Computed values

We ran harmonic transition-state theory on rev-vdW-DF2 on the reaction dmpd* → CH3C(CH2)CC(CH2)CH3* + H* on Ru(10-11) (dmpd: 2,4-dimethylpentadienyl) (remark: this method missed its lab check on barriers) and found that its log10 of the forward rate constant in s⁻¹ (200 °C) is 11.2, its log10 of the forward rate constant in s⁻¹ (300 °C) is 11.5, its log10 of the forward rate constant in s⁻¹ (400 °C) is 11.8 and its log10 of the backward rate constant in s⁻¹ (300 °C, per site at unit coverages) is 6.5.